compound	space group	case	theory	remark	result
Nb2Mo2AlC3	P6_3/mmc	-	optB88-vdW	-	electronic DOS in a window of about ±0.4 eV centered on the Fermi energy 0.468 states/eV per atom
Mg2Hg2ZnCd3S8	Pm	-	hybrid DFT (HSE06)	-	theoretical VBM–CBM gap 1.89 eV
Ta6WMo5(001) surface	Immm	20.3 Å thick film	DFT (PBEsol)	-	vacuum work function 4.68 eV
Pd8InAl2	P-1	neutral Al vacancy, 33-atom cell, from the pure elements	DFT (r2SCAN)	-	formation energy E_f 3.20 eV
Li4Sr4BiSb3	I4mm	-	DFT (PBEsol)	-	V/N 27.3 Å³/atom
ZrWMoN2	Cc	-	DFT (PBEsol)	-	theoretical VBM–CBM gap 0.00 eV
In3GaSe3S	Pmc2_1	two-dimensional (2D) nanosheet, 1 monolayer	rVV10	-	ΔEf -0.45 eV per atom
BaGaAlTe4(100) surface	P4/nbm	16.8 Å thick film	BEEF-vdW	-	EA 4.42 eV
Ba5Sb4	P2_1/c	Ra on the Ba site (site 1 of 3), substituted fraction x = 1/20	HSEsol	-	theoretical largest eigenvalue gap in the neighborhood of the Fermi level 0.676 eV; theoretical highest occupied to lowest unoccupied eigenvalue gap 0.676 eV
TiPtSeSTe2	P1	-	rev-vdW-DF2	doubtful: it relaxed to a cell whose proportions differ from the given one's by over 8%	V/N 23.0 Å³/atom
Pd4AgSn	-	thin film exposing the (100) face, approximately 8 Å thick, indexed in the ordered unit cell, with Cu on the outermost Pd sites	DFT (PBEsol)	-	vacuum work function 4.47 eV
Nb5V	C2/m	-	DFT (LDA)	-	electronic DOS in a window of about ±0.2 eV centered on the Fermi energy 1.556 states/eV per atom
2H-SiC	P63mc	Ir substituting for Si, 2.78% Ir	optB88-vdW	doubtful	cell spin magnetic moment 1 Bohr magnetons; largest single-site spin moment (m_max) 0.373 Bohr magnetons
MgYPdAg	F-43m	(110) surface, 16.8 Å film	DFT (r2SCAN)	-	vacuum work function 3.36 eV
MgLaRu2Ge2	P4mm	-	optB88-vdW	-	electronic DOS in a window of about ±0.4 eV centered on the Fermi energy 0.428 states/eV per atom
In3Al4As7	Cm	neutral H interstitial defect, vs. pure elements, 42 atoms/cell	DFT (LDA)	doubtful: it includes the strain energy of another functional's geometry	formation energy E_f 1.28 eV